With r²SCAN+rVV10, we obtain for Pnma PtSi(101) on Pnma CoB(110) a work of separation of 3.41 J/m^2, a shortest interatomic distance across the interface of 2.08 angstrom and a V_CPD of -0.115 eV.

With r²SCAN+rVV10, we obtain for a P42/mnm MgF2(100)/P4/nmm BaZrN2(001) junction a work of separation of 0.299 J/m^2, a shortest interatomic distance across the interface of 3.04 angstrom and an interfacial dipole shift of 0.335 eV.

With r²SCAN+rVV10, we obtain for a Pnma SrRuO3(101)/Pm-3m HoRh(100) junction a work of separation of 4.98 J/m^2, a shortest interatomic distance across the interface of 2.18 angstrom and a V_CPD of 0.993 eV.

With r2SCAN, we obtain for the (1 1 1) facet of promethium yttrium silicide (Pm2YSi2) (#127) a work function Φ of 3.64 eV.

Calculations on the a-HfO2/ScZn interface with r2SCAN (remark: a learned potential made the glass; this method failed a lab check: effective work function on HfO₂) yield a Φm,eff of 3.37 eV.

With r2SCAN, we obtain for Sc3Si5 on Ga2AsSb(110) an areal energy density of the interface of 0.265 J/m^2.

With r²SCAN+rVV10 with HSE06 band edges, we obtain for Fm-3m Al(111) on P-3m1 TiS2(0001) (remark: this method failed a lab check: a barrier's change between two metals on one substrate) a Schottky barrier Φn of 0.253 eV and a Schottky barrier Φp of 0.361 eV.

With r²SCAN+rVV10 with HSE06 band edges, we obtain for Fm-3m MgSe(100) contacted by Fm-3m Pt(100), lattice match 2 (remark: this method failed a lab check: a barrier's change between two metals on one substrate) a Schottky barrier Φn of 0.595 eV and a Schottky barrier Φp of 1.94 eV.

With r2SCAN, we obtain for MgIn2GeN4 (#121) an E_f of -0.38 eV per atom.

With r²SCAN+rVV10, we obtain for R-3m RbTmS2(10-11) on P63/mmc MoTe2(0001), fit 2 a work of separation of 0.214 J/m^2, a shortest interatomic distance across the interface of 3.46 angstrom and an interfacial dipole shift of -0.878 eV.

Calculations on a Pm-3m SrTiO3(110)/F-43m ZnTe(110) junction, lattice match 2 with r²SCAN+rVV10 yield a work of separation of 0.351 J/m^2, a shortest interatomic distance across the interface of 1.96 angstrom and an interfacial dipole shift of -0.277 eV.

With r²SCAN+rVV10, we obtain for a P-3m1 PtSe2(0001)/Pm-3n Nb3Pt(111) junction a work of separation of 2.43 J/m^2, a shortest interatomic distance across the interface of 2.60 angstrom and a V_CPD of 1.03 eV.

Calculations on a P42/mnm TaO2(100)/Pm-3m MgPd(111) junction with r²SCAN+rVV10 yield a work of separation of 1.47 J/m^2, a shortest interatomic distance across the interface of 1.93 angstrom and a V_CPD of 0.0558 eV.

Calculations on I41/a SrMoO4(001) on I41/a SrZnF4(001) with r²SCAN+rVV10 with HSE06 band edges yield a valence band step from SrZnF4 to SrMoO4 of 1.60 eV and a conduction band step from SrZnF4 to SrMoO4 of -0.878 eV.

Calculations on the P63/mmc Na3P(0001)/P41212 SiO2(101) heterojunction with r²SCAN+rVV10 with HSE06 band edges yield a valence band step from SiO2 to Na3P of 3.85 eV and a conduction band step from SiO2 to Na3P of -2.55 eV.

With r²SCAN+rVV10 with HSE06 band edges, we obtain for I-42d AgGaS2(101) contacted by Fm-3m Pt(110) (remark: this method failed a lab check: a barrier's change between two metals on one substrate) a Schottky barrier Φn of 1.31 eV and a Schottky barrier Φp of 0.963 eV.

Calculations on a P6/mmm LaGa2(10-12)/C2/m CuAl(001) junction with r²SCAN+rVV10 yield a work of separation of 2.35 J/m^2, a shortest interatomic distance across the interface of 2.40 angstrom and a V_CPD of -0.310 eV.

Calculations on Pnnm RuSb2(010) on C2/c BiVO4(11-1) with r²SCAN+rVV10 with HSE06 band edges yield a valence band step from BiVO4 to RuSb2 of 1.71 eV and a conduction band step from BiVO4 to RuSb2 of -0.908 eV.

With r²SCAN+rVV10, we obtain for a Pm-3m AuZn(110)/Pa-3 MgSe2(100) junction a shortest interatomic distance across the interface of 2.45 angstrom and an interfacial dipole shift of 0.178 eV.

With r²SCAN+rVV10, we obtain for Fm-3m Au(111) on Fd-3m ZnCr2O4(111), fit 3 a shortest interatomic distance across the interface of 2.14 angstrom and an interfacial dipole shift of -0.227 eV.

With r²SCAN+rVV10, we obtain for P63/mmc Mg(10-11) on R-3m RbDyS2(10-14) a shortest interatomic distance across the interface of 2.55 angstrom and an interfacial dipole shift of 1.42 eV.

Calculations on F-43m GaSb(110) on Fm-3m CaF2(110) with r²SCAN+rVV10 yield a work of separation of 0.319 J/m^2, a shortest interatomic distance across the interface of 1.89 angstrom and an interfacial dipole shift of 1.51 eV.

Calculations on a P63/mmc Pr(0001)/I41/a SrWO4(101) junction with r²SCAN+rVV10 (remark: this method failed a lab check: work of separation) yield a work of separation of 0.851 J/m^2.

Calculations on the F-43m SiC(100)/I-4m2 KGa3(112) heterojunction with r²SCAN+rVV10 with HSE06 band edges yield a valence band step from KGa3 to SiC of -1.38 eV and a conduction band step from KGa3 to SiC of 0.322 eV.